[HSE06 on r2SCAN geometries] amorphous InGaZnO4 cooled from the melt at 270 K/ps, O atom (of a hydroxyl; neighbours Zn at 2.01 Å (which has 5 O), In at 2.14 Å (5 O); H at 0.979 Å; 0.98 Å from the defect) at an O vacancy holding two H (charge +2; as one H on metal and a hydroxyl; the missing O was bonded to 2 In and 1 Ga; nearest metals Ga at 1.8 Å, In at 2.4 Å, Zn at 2.9 Å, In at 3.0 Å and In at 3.7 Å) (remark: such values missed their lab check; a learned potential made the glass): quadrupole coupling C_Q of ¹⁷O = -5.74 MHz, field-gradient asymmetry η = 0.78